First-principles data

Task: estimate the DFT-r2SCAN result for K2NiF4-type Ba2ZrO4.
Answer: static k value 35.6

Task: estimate the r2SCAN+rVV10 result for RbBr3 in #10.
Answer: lowest zone-center optical phonon frequency -61 1/cm and ω_max(Γ) with LO–TO splitting 212 1/cm

Task: estimate the evGW0 result for Sr3SnS4 in #160.
Answer: calculated energy gap 2.09 eV

Q: What does DFT-r2SCAN give for K2OsNCl5 in #62?
A: The ion-clamped dielectric constant (r²SCAN) is 3.20.

Q: What does DFT-r2SCAN give for CaAl in P21/m?
A: The calculated density is 2.06 g/cm^3, the cohesive energy per atom is 3.09 eV/atom and the DOS at E_F is 0.252 per eV per atom.

Experiment gives NaOH (Cmcm) a formation enthalpy of -425.61 kJ/mol, or -1.4704 eV/atom (298.15 K).
Task: estimate the DFT-r2SCAN result for NaOH in Pbcm.
Answer: E_form -1.44 eV/atom

Task: estimate the a learned potential, which relaxed it where DFT didn't result for YSiC in Cmcm.
Answer: equilibrium volume predicted by a machine-learned interatomic potential 16.16 A^3/atom, ΔE_f (MLIP-only relaxation) -0.436 eV/atom and MLIP E_hull (MLIP-relaxed structure) 182 meV per atom

Q: What does r2SCAN+rVV10 give for Na2NiP2 in #63?
A: The volume is 18.9 A^3/atom.

Q: What does r2SCAN+rVV10 give for Li2SeCl6 in P-31m?
A: The volume is 20.6 A^3/atom.

Task: estimate the r2SCAN+rVV10 result for BiSb in #166.
Answer: magnetic moment per atom 0.00 μ_B/atom

Q: What does DFT-r2SCAN give for Ti2MoP2H2 in #166?
A: The calculated density is 5.27 g/cm^3, the cohesive energy per atom is 4.54 eV/atom and the DOS at E_F is 0.301 per eV per atom.

Task: estimate the DFT-r2SCAN result for B20 ReSi.
Answer: localized surface plasmon resonance quality factor −ε_1/ε_2 at 800 nm 0.00, R(800 nm) 41 % and light transmittance τ_v of a layer of thickness 10 nm under daylight illumination 27 %